Calculated properties

[r2SCAN+rVV10] slab model of the orthorhombic Pca21 ZrO₂ (001) surface (free-standing, 6 cation layers), c is the polar axis, no adsorbates, in-plane lattice allowed to relax, areas and surface polarity labels refer to the as-cut slab (remark: not checked against measurements; the film left that phase as it relaxed, and what it became depends on the search): mean bond length in cation layer 1 (counted from the polarization's positive face) = 2.075 Å, mean bond length in cation layer 2 (counted from the polarization's positive face) = 2.119 Å, mean bond length in cation layer 3 (counted from the polarization's positive face) = 2.129 Å, mean bond length in cation layer 4 (counted from the polarization's positive face) = 2.129 Å, mean bond length in cation layer 5 (counted from the polarization's positive face) = 2.119 Å, mean bond length in cation layer 6 (counted from the polarization's positive face) = 2.075 Å
[r2SCAN+rVV10] vacuum-separated HfO₂ (100) slab containing 8 cation planes and constructed from the tetragonal structure (space group P42/nmc), indexed in a 3.6 × 3.6 × 5.2 Å basis, double-sided replacement of oxygen with NH, 3 per side per 37 Å² cell (remark: not checked against measurements; it may have no barrier to the lower form; only metastable): mean bond length in cation layer 1 (counted from the surface, mean of both faces) = 2.140 Å, mean bond length in cation layer 2 (counted from the surface, mean of both faces) = 2.152 Å, mean bond length in cation layer 3 (counted from the surface, mean of both faces) = 2.168 Å, mean bond length in cation layer 4 (counted from the surface, mean of both faces) = 2.148 Å